First-principles data

- Sc5Al (Cmmm): r2SCAN resistivity times mean free path along worst axis 56.7 ×10⁻¹⁶ Ω m²
- Zr2Ni9In (P4/mmm): r2SCAN resistivity times mean free path along worst axis 32.8 ×10⁻¹⁶ Ω m², spin polarisation of current 6 %
- Nb5W4 (I4/mmm): r2SCAN resistivity times mean free path along worst axis 9.57 ×10⁻¹⁶ Ω m²
- LiPb2OsO6 (I4/m): r2SCAN resistivity times mean free path along worst axis 157 ×10⁻¹⁶ Ω m²